Simulation summary

## SrLiP in P6<sub>3</sub>/mmc
HSE06 results
computed least direct gap: 2.17 eV
computed band gap with spin-orbit coupling: 2.05 eV

## HgMgSi<sub>2</sub>P<sub>4</sub> in I-4
HSE06 results
computed least direct gap: 2.22 eV